First-principles data

At the r²SCAN+rVV10 level, a surface Si atom (bonded to 3 Ge, and to Mg of the adsorbate; 0.1 Å above the adsorbate-free surface's top heavy atom) beside the adsorbed product of the step Si-H* + MgCp2 → Si-Mg(C5H5)* + CpH on Si0.5Ge0.5(100)-(2×1), with one H on each dimer atom (coverage 0.82 per nm²) (remark: one random arrangement of the alloy; the product may have lower forms) shows a Si-Ge bond length (min) of 2.40 angstrom, a Si-Ge bond length (max) of 2.46 angstrom and an interatomic distance of the Si-Mg bond (substrate to adsorbate) of 2.55 angstrom.